r2SCAN + spin-orbit coupling gives FrAlF4·2H2O in C2/c a spin splitting of the valence band of 0.00 meV, a valence-band spin-splitting coefficient α of 0.00 eV Å, a conduction band spin-splitting energy of 0.00 meV and a coefficient α of the linear-in-k spin splitting in the conduction band of 0.00 eV Å. r2SCAN + spin-orbit coupling predicts that InAlSnF6 in Cm has a spin splitting of the valence band of 6 meV, a conduction band spin-splitting energy of 14 meV and a coefficient α of the linear-in-k spin splitting in the conduction band of 0.22 eV Å. r2SCAN + spin-orbit coupling gives GaInS₃ in P1 a spin splitting of the valence band of 0.00 meV and a conduction band spin-splitting energy of 0.00 meV. r2SCAN + spin-orbit coupling predicts that KC₂O₄N₅·2H₂O in P1 has a spin splitting of the valence band of 0.00 meV and a conduction band spin-splitting energy of 1 meV. r2SCAN + spin-orbit coupling gives Be₂KRbCl₆ in C2/c a spin splitting of the valence band of 0.00 meV, a valence-band spin-splitting coefficient α of 0.00 eV Å, a conduction band spin-splitting energy of 0.00 meV and a coefficient α of the linear-in-k spin splitting in the conduction band of 0.00 eV Å. r2SCAN + spin-orbit coupling predicts that Na₂N₂H₁₈B₁₂ in P3̄m1 has a spin splitting of the valence band of 0.00 meV, a valence-band spin-splitting coefficient α of 0.00 eV Å, a conduction band spin-splitting energy of 0.00 meV and a coefficient α of the linear-in-k spin splitting in the conduction band of 0.00 eV Å. r2SCAN + spin-orbit coupling predicts that Rb₅AtCl₄ in C2/m has a spin splitting of the valence band of 0.00 meV, a valence-band spin-splitting coefficient α of 0.00 eV Å, a conduction band spin-splitting energy of 0.00 meV and a coefficient α of the linear-in-k spin splitting in the conduction band of 0.00 eV Å. r2SCAN + spin-orbit coupling gives MgCaOS in Pca2₁ a spin splitting of the valence band of 0.00 meV, a valence-band spin-splitting coefficient α of 0.09 eV Å and a conduction band spin-splitting energy of 0.00 meV. r2SCAN + spin-orbit coupling predicts that Ag₆CaF₈ in R3̄ has a spin splitting of the valence band of 0.00 meV, a valence-band spin-splitting coefficient α of 0.00 eV Å, a conduction band spin-splitting energy of 0.00 meV and a coefficient α of the linear-in-k spin splitting in the conduction band of 0.00 eV Å. r2SCAN + spin-orbit coupling predicts that AgThAsO in P4/nmm has a spin splitting of the valence band of 0.00 meV, a valence-band spin-splitting coefficient α of 0.00 eV Å, a conduction band spin-splitting energy of 0.00 meV and a coefficient α of the linear-in-k spin splitting in the conduction band of 0.00 eV Å. r2SCAN + spin-orbit coupling gives C₁₆H₁₇NO₄SZn in P2₁ a spin splitting of the valence band of 0.00 meV and a conduction band spin-splitting energy of 0.00 meV. r2SCAN + spin-orbit coupling gives Ga₂CaSiO₆ in C2/c a spin splitting of the valence band of 0.00 meV, a valence-band spin-splitting coefficient α of 0.00 eV Å, a conduction band spin-splitting energy of 0.00 meV and a coefficient α of the linear-in-k spin splitting in the conduction band of 0.00 eV Å. r2SCAN + spin-orbit coupling gives WNa₃O₄F in Pnma a spin splitting of the valence band of 0.00 meV, a valence-band spin-splitting coefficient α of 0.00 eV Å, a conduction band spin-splitting energy of 0.00 meV and a coefficient α of the linear-in-k spin splitting in the conduction band of 0.00 eV Å. r2SCAN + spin-orbit coupling predicts that NO₄SCl in P2₁/c has a spin splitting of the valence band of 0.00 meV, a valence-band spin-splitting coefficient α of 0.00 eV Å, a conduction band spin-splitting energy of 0.00 meV and a coefficient α of the linear-in-k spin splitting in the conduction band of 0.00 eV Å. r2SCAN + spin-orbit coupling predicts that Ga₇Li₂ in Cm has a spin splitting of the valence band of 0.00 meV, a valence-band spin-splitting coefficient α of 0.09 eV Å and a conduction band spin-splitting energy of 0.00 meV. r2SCAN + spin-orbit coupling gives RbPaAs2 in R-3m a spin splitting of the valence band of 0.00 meV, a valence-band spin-splitting coefficient α of 0.00 eV Å, a conduction band spin-splitting energy of 0.00 meV and a coefficient α of the linear-in-k spin splitting in the conduction band of 0.00 eV Å. r2SCAN + spin-orbit coupling predicts that potassium hexafluoroarsenate in R3̄ has a spin splitting of the valence band of 0.00 meV, a valence-band spin-splitting coefficient α of 0.00 eV Å, a conduction band spin-splitting energy of 0.00 meV and a coefficient α of the linear-in-k spin splitting in the conduction band of 0.00 eV Å. r2SCAN + spin-orbit coupling gives In₄Fr₂O₇ in P3̄1m a spin splitting of the valence band of 0.00 meV, a valence-band spin-splitting coefficient α of 0.00 eV Å, a conduction band spin-splitting energy of 0.00 meV and a coefficient α of the linear-in-k spin splitting in the conduction band of 0.00 eV Å. r2SCAN + spin-orbit coupling predicts that Ba3Ca3Mo2N8 in P212121 has a spin splitting of the valence band of 0.00 meV and a conduction band spin-splitting energy of 7 meV. r2SCAN + spin-orbit coupling predicts that rock salt potassium hydride has a spin splitting of the valence band of 0.00 meV, a valence-band spin-splitting coefficient α of 0.00 eV Å, a conduction band spin-splitting energy of 0.00 meV and a coefficient α of the linear-in-k spin splitting in the conduction band of 0.00 eV Å. r2SCAN + spin-orbit coupling gives PtBa₆S₅ in C2/m a spin splitting of the valence band of 0.00 meV, a valence-band spin-splitting coefficient α of 0.00 eV Å, a conduction band spin-splitting energy of 0.00 meV and a coefficient α of the linear-in-k spin splitting in the conduction band of 0.00 eV Å. r2SCAN + spin-orbit coupling gives C3H5N7O5 in P21 a spin splitting of the valence band of 0.00 meV and a conduction band spin-splitting energy of 0.00 meV. r2SCAN + spin-orbit coupling predicts that Nb₂Ba₃S₉ in P2₁/c has a spin splitting of the valence band of 0.00 meV, a valence-band spin-splitting coefficient α of 0.00 eV Å, a conduction band spin-splitting energy of 0.00 meV and a coefficient α of the linear-in-k spin splitting in the conduction band of 0.00 eV Å. r2SCAN + spin-orbit coupling predicts that Cs₂GeI₂Br₄ in I4/mmm has a spin splitting of the valence band of 0.00 meV, a valence-band spin-splitting coefficient α of 0.00 eV Å, a conduction band spin-splitting energy of 0.00 meV and a coefficient α of the linear-in-k spin splitting in the conduction band of 0.00 eV Å. r2SCAN + spin-orbit coupling predicts that Zn₃Cs₂SiP₄ in C222 has a spin splitting of the valence band of 0.00 meV, a valence-band spin-splitting coefficient α of 0.06 eV Å and a conduction band spin-splitting energy of 0.00 meV. r2SCAN + spin-orbit coupling predicts that orthorhombic zinc germanium nitride in Pna2₁ has a spin splitting of the valence band of 0.00 meV and a conduction band spin-splitting energy of 0.00 meV. r2SCAN + spin-orbit coupling gives C₁₀H₁₄Cl₂F₅N₃Ti in C2/c a spin splitting of the valence band of 0.00 meV, a valence-band spin-splitting coefficient α of 0.00 eV Å, a conduction band spin-splitting energy of 0.00 meV and a coefficient α of the linear-in-k spin splitting in the conduction band of 0.00 eV Å. r2SCAN + spin-orbit coupling gives U₂AcCs₃S₉ in P3̄m1 a spin splitting of the valence band of 0.00 meV, a valence-band spin-splitting coefficient α of 0.00 eV Å, a conduction band spin-splitting energy of 0.00 meV and a coefficient α of the linear-in-k spin splitting in the conduction band of 0.00 eV Å. r2SCAN + spin-orbit coupling predicts that SnScAuSeS₂ in Cmcm has a spin splitting of the valence band of 0.00 meV, a valence-band spin-splitting coefficient α of 0.00 eV Å, a conduction band spin-splitting energy of 0.00 meV and a coefficient α of the linear-in-k spin splitting in the conduction band of 0.00 eV Å. r2SCAN + spin-orbit coupling predicts that Zn₃Ba₂As₂O₂ in I4/mmm has a spin splitting of the valence band of 0.00 meV, a valence-band spin-splitting coefficient α of 0.00 eV Å, a conduction band spin-splitting energy of 0.00 meV and a coefficient α of the linear-in-k spin splitting in the conduction band of 0.00 eV Å. r2SCAN + spin-orbit coupling gives C₁₆H₂₀N₂O₆ in P1̄ a spin splitting of the valence band of 0.00 meV, a valence-band spin-splitting coefficient α of 0.00 eV Å, a conduction band spin-splitting energy of 0.00 meV and a coefficient α of the linear-in-k spin splitting in the conduction band of 0.00 eV Å. r2SCAN + spin-orbit coupling predicts that BaSi₂S₅ in Fd3̄m has a spin splitting of the valence band of 0.00 meV, a valence-band spin-splitting coefficient α of 0.00 eV Å, a conduction band spin-splitting energy of 0.00 meV and a coefficient α of the linear-in-k spin splitting in the conduction band of 0.00 eV Å.